1. YCoNi4 (Pmc21, no. 26): r2SCAN meta-GGA magnetic moment per atom 0.52 μB/atom
2. NaAlS2 (R-3m, no. 166): r²SCAN+rVV10 formation enthalpy -1.41 eV atom⁻¹
3. BiThTe (I4/mmm): DFT (PBE) formation enthalpy -0.88 eV atom⁻¹
4. LiMn6Zn2Ge4 (Amm2): r2SCAN meta-GGA magnetic moment per atom 0.00 μB/atom
5. KAgO2 (Pmmm, no. 47): r²SCAN+rVV10 bulk modulus 60 GPa
6. InMoF6 (R-3, no. 148): r²SCAN+U V/N 14.4 Å^3/atom
7. Zr2AsPSe2 (P-4m2, no. 115): r2SCAN meta-GGA bulk modulus 104 GPa
8. LiSbO3 (Pnna, no. 52): r2SCAN meta-GGA bulk modulus 116 GPa